Calculated properties

crystal, theory, remark, result
orthorhombic BiNbO₄(010) with an orthorhombic BiTaO₄(010) overlayer, r²SCAN+rVV10, -, work of separation 1.84 J/m²; shortest distance across 2.14 Å; interface dipole 0.10 eV
trigonal Cs₂PtC₂(112̄0) with a cubic ZrN(100) overlayer, r²SCAN+rVV10, this method failed a lab check: work of separation, work of separation 0.70 J/m²
tetragonal ZnSb₂O₆(100) with a cubic MgAu(100) overlayer, r²SCAN+rVV10, this method failed a lab check: work of separation, work of separation 2.96 J/m²
trigonal SiO₂(011̄1) with a cubic BeS(110) overlayer, r²SCAN+rVV10, -, work of separation 0.60 J/m²; shortest distance across 1.50 Å; interface dipole -0.39 eV
CoAl(110) bonded to ZrSi(210) (FeB structure), r²SCAN+rVV10, -, work of separation 3.06 J/m²; work of adhesion (at most twice the metal's surface energy) 3.06 J/m²; contact angle 82 degrees; spacing 1.90 Å
CoAl(110) bonded to OsB₂(110) (ruthenium diboride structure), r²SCAN+rVV10, -, work of separation 4.06 J/m²; work of adhesion (at most twice the metal's surface energy) 4.06 J/m²; contact angle 59 degrees; spacing 1.63 Å
rhombohedral Sr₃V₂O₈(0001) with a SiO₂(101) [P4₁2₁2] overlayer, r²SCAN+rVV10, -, work of separation 2.14 J/m²; shortest distance across 1.59 Å; interface dipole 5.39 eV
hexagonal Ti₂AlC(0001) with a tetragonal NbRu(110) overlayer, r²SCAN+rVV10, -, work of separation 5.02 J/m²; shortest distance across 2.72 Å; contact potential -0.28 eV